Task: estimate the PBEsol result for BaSrTi2O6 [R3m] (remark: doubtful: the cell and its end members may not have kept one structure).
Answer: formation energy referenced to the R3m phases of BaTiO3 and SrTiO3 8.823 meV/atom

Q: What does r2SCANh give for Ba2SrTi3O9 [P3m1, no. 156] (remark: doubtful: it includes the strain energy of another functional's geometry)?
A: The formation energy referenced to the R3m phases of BaTiO3 and SrTiO3 is 7.698 meV/atom.